| Formula | System | Theory | Remark | Result |
|---|---|---|---|---|
| amorphous In-Ga oxide (In:Ga = 1:1) | Ga atom (bonded to 5 O; 3.44 Å from the defect) at interstitial H (charge -1; as H on metal; nearest metals In at 1.8 Å, Ga at 2.1 Å, In at 2.3 Å, Ga at 3.3 Å and In at 3.4 Å) | LAK on r2SCAN geometries | such values missed their lab check; a learned potential made the glass; usually not the lowest form at this charge | ⁷¹Ga NMR quadrupolar coupling parameter C_Q -8.4 MHz |
| non-crystalline InGaZnO4 | Ga atom (bonded to 4 O; 2.81 Å from the defect) at an O vacancy holding one H (charge -1; as H on metal; the missing O was bonded to 2 Ga and 1 Zn; nearest metals Ga at 1.6 Å, Zn at 1.6 Å, Ga at 1.9 Å, Zn at 3.6 Å and Ga at 3.8 Å) | LAK on r2SCAN geometries | such values missed their lab check; a learned potential made the glass; metals trap two of the electrons, and in HSE06 such forms are almost never as stable as charge +1; includes a lasting rearrangement of the glass | ⁷¹Ga NMR quadrupolar coupling parameter C_Q -9.4 MHz |
| non-crystalline Ga2O3 | Ga atom (bonded to 5 O; 3.71 Å from the defect) at interstitial H (charge -1; as H on metal; nearest metals Ga at 1.6 Å, Ga at 2.8 Å, Ga at 2.9 Å, Ga at 3.0 Å and Ga at 3.2 Å) | LAK on r2SCAN geometries | such values missed their lab check; a learned potential made the glass; usually not the lowest form at this charge; the sign means little, as η is near 1 | ⁷¹Ga NMR quadrupolar coupling parameter C_Q 19.7 MHz |
| amorphous Ga-Zn mixed oxide with a molar Ga-to-Zn ratio of 1:5 | Ga atom (neighbours O at 1.82, 1.83 and 1.86 Å; H at 1.62 Å; nearest metal Zn at 3.09 Å; 1.39 Å from the defect) at an O vacancy holding two H (charge +2; as one H on metal and a hydroxyl; the missing O was bonded to 2 Ga and 1 Zn; nearest metals Ga at 1.4 Å, Zn at 1.9 Å, Ga at 2.3 Å, Zn at 3.6 Å and Zn at 3.6 Å) | r²SCAN | such values missed their lab check; a learned potential made the glass; includes a lasting rearrangement of the glass | ⁷¹Ga NMR quadrupolar coupling parameter C_Q 7.3 MHz; quadrupole asymmetry parameter η 0.07 |
| amorphous In-Ga mixed oxide with a molar In-to-Ga ratio of 1:5 | Ga atom (bonded to 4 O; 3.54 Å from the defect) at an O vacancy (charge +2; the missing O was bonded to 4 Ga; nearest metals Ga at 2.2 Å, Ga at 2.2 Å, Ga at 2.5 Å, Ga at 2.7 Å and Ga at 3.5 Å) | r²SCAN | such values missed their lab check; a learned potential made the glass | ⁷¹Ga NMR quadrupolar coupling parameter C_Q -24.2 MHz; quadrupole asymmetry parameter η 0.27 |
| amorphous In-Ga-Zn oxide (In:Ga:Zn = 2:2:1) | Ga atom (bonded to 6 O at 1.87 to 2.05 Å), defect-free, quenched sample 5 | HSE06 on r2SCAN geometries | such values missed their lab check; a learned potential made the glass | ⁷¹Ga NMR quadrupolar coupling parameter C_Q -18.3 MHz |
| amorphous Ga-Zn mixed oxide with a molar Ga-to-Zn ratio of 1:1 | Ga atom (bonded to 4 O; 2.67 Å from the defect) at an O vacancy (charge 0; the missing O was bonded to 2 Ga and 1 Zn; nearest metals Zn at 1.6 Å, Ga at 1.6 Å, Ga at 2.7 Å, Zn at 3.7 Å and Ga at 3.7 Å) | LAK on r2SCAN geometries | such values missed their lab check; a learned potential made the glass | ⁷¹Ga NMR quadrupolar coupling parameter C_Q -21.3 MHz |
| amorphous In-Ga mixed oxide with a molar In-to-Ga ratio of 2:1 | Ga atom (bonded to 5 O at 1.93 to 2.00 Å), defect-free, melt-quenched sample 2 | r2SCAN with semicore states | such values missed their lab check; a learned potential made the glass | ⁷¹Ga NMR quadrupolar coupling parameter C_Q 16.8 MHz |
| amorphous oxide with a metal composition of In:Ga:Zn = 1:2:1 | Ga atom (bonded to 5 O at 1.84 to 2.32 Å), defect-free, melt-quenched sample 3 | r2SCAN with semicore states | such values missed their lab check; a learned potential made the glass | ⁷¹Ga NMR quadrupolar coupling parameter C_Q -17.0 MHz |
| amorphous Ga-Zn mixed oxide with a molar Ga-to-Zn ratio of 5:1 | Ga atom (bonded to 4 O; 3.61 Å from the defect) at an O vacancy holding one H (charge -1; as H on metal; the missing O was bonded to 2 Ga and 2 Zn; nearest metals Ga at 1.4 Å, Ga at 1.7 Å, Ga at 2.1 Å, Ga at 3.0 Å and Ga at 3.6 Å) | r²SCAN | such values missed their lab check; a learned potential made the glass; metals trap two of the electrons, and in HSE06 such forms are almost never as stable as charge +1; the sign means little, as η is near 1 | ⁷¹Ga NMR quadrupolar coupling parameter C_Q 7.2 MHz; quadrupole asymmetry parameter η 0.99 |
| amorphous oxide with a metal composition of In:Ga:Zn = 1:1:2 | Ga atom (bonded to 4 O; 3.62 Å from the defect) at interstitial H (charge +1; as a hydroxyl; nearest metals Ga at 2.4 Å, Zn at 2.5 Å, Ga at 3.2 Å, In at 3.3 Å and In at 3.6 Å) | r²SCAN | such values missed their lab check; a learned potential made the glass | ⁷¹Ga NMR quadrupolar coupling parameter C_Q -13.4 MHz; quadrupole asymmetry parameter η 0.56 |
| amorphous In-Ga-Zn oxide (In:Ga:Zn = 2:3:1) | Ga atom (bonded to 4 O; 3.48 Å from the defect) at an O vacancy (charge +2; the missing O was bonded to 1 In and 2 Ga; nearest metals In at 2.1 Å, Ga at 2.3 Å, Ga at 2.5 Å, Ga at 2.6 Å and Ga at 3.5 Å) | HSE06 on r2SCAN geometries | such values missed their lab check; a learned potential made the glass | ⁷¹Ga NMR quadrupolar coupling parameter C_Q -24.6 MHz |
| amorphous oxide with a metal composition of In:Ga:Zn = 3:1:1 | Ga atom (bonded to 5 O; 3.91 Å from the defect) at an O vacancy holding one H (charge +1; as H on metal; the missing O was bonded to 2 In and 1 Zn; nearest metals In at 1.8 Å, Zn at 1.9 Å, In at 2.1 Å, In at 3.3 Å and Zn at 3.4 Å) | LAK on r2SCAN geometries | such values missed their lab check; a learned potential made the glass; includes a lasting rearrangement of the glass | ⁷¹Ga NMR quadrupolar coupling parameter C_Q 18.2 MHz |
| amorphous In-Ga-Zn oxide (In:Ga:Zn = 4:2:3) | Ga atom (bonded to 4 O; 3.91 Å from the defect) at an O vacancy holding one H (charge -1; as H on metal; the missing O was bonded to 3 In; nearest metals In at 1.7 Å, In at 2.1 Å, In at 2.3 Å, Ga at 3.0 Å and Zn at 3.1 Å) | r²SCAN | such values missed their lab check; a learned potential made the glass; it may ionize in a larger cell; metals trap two of the electrons, and in HSE06 such forms are almost never as stable as charge +1 | ⁷¹Ga NMR quadrupolar coupling parameter C_Q 20.8 MHz; quadrupole asymmetry parameter η 0.32 |
| amorphous oxide with a metal composition of In:Ga:Zn = 4:1:1 | Ga atom (bonded to 5 O at 1.83 to 2.08 Å), defect-free, melt-quenched sample 3 | LAK on r2SCAN geometries | such values missed their lab check; a learned potential made the glass | ⁷¹Ga NMR quadrupolar coupling parameter C_Q 13.1 MHz |
| amorphous oxide with a metal composition of In:Ga:Zn = 2:1:2 | Ga atom (bonded to 5 O at 1.84 to 2.12 Å), defect-free, melt-quenched sample 1 | HSE06 on r2SCAN geometries | such values missed their lab check; a learned potential made the glass | ⁷¹Ga NMR quadrupolar coupling parameter C_Q 18.9 MHz |
| amorphous oxide with a metal composition of In:Ga:Zn = 1:3:2 | Ga atom (bonded to 4 O; 3.62 Å from the defect) at interstitial H (charge +1; as a hydroxyl; nearest metals Ga at 2.3 Å, Zn at 2.7 Å, In at 2.7 Å, Ga at 2.9 Å and In at 2.9 Å) | HSE06 on r2SCAN geometries | such values missed their lab check; a learned potential made the glass; the sign means little, as η is near 1 | ⁷¹Ga NMR quadrupolar coupling parameter C_Q 15.0 MHz |
| amorphous oxide with a metal composition of In:Ga:Zn = 3:1:2 | Ga atom (bonded to 4 O at 1.81 to 1.85 Å), defect-free, melt-quenched sample 4 | r2SCAN with semicore states | such values missed their lab check; a learned potential made the glass | ⁷¹Ga NMR quadrupolar coupling parameter C_Q 10.5 MHz |
| amorphous In-Ga mixed oxide with a molar In-to-Ga ratio of 1:2 | Ga atom (bonded to 4 O; 3.70 Å from the defect) at an O vacancy holding two H (charge +2; as one H on metal and a hydroxyl; the missing O was bonded to 1 In and 2 Ga; nearest metals Ga at 1.8 Å, In at 2.1 Å, Ga at 2.2 Å, In at 3.3 Å and Ga at 3.6 Å) | r²SCAN | such values missed their lab check; a learned potential made the glass; the structure isn't a minimum in HSE06 | ⁷¹Ga NMR quadrupolar coupling parameter C_Q -12.5 MHz; quadrupole asymmetry parameter η 0.70 |
| amorphous oxide with a metal composition of In:Ga:Zn = 2:1:1 | Ga atom (bonded to 4 O; 3.74 Å from the defect) at an O vacancy (charge 0; the missing O was bonded to 1 Ga and 2 Zn; nearest metals Ga at 1.6 Å, Zn at 1.6 Å, Zn at 2.8 Å, Zn at 3.0 Å and Zn at 3.3 Å) | HSE06 on r2SCAN geometries | such values missed their lab check; a learned potential made the glass | ⁷¹Ga NMR quadrupolar coupling parameter C_Q -7.9 MHz |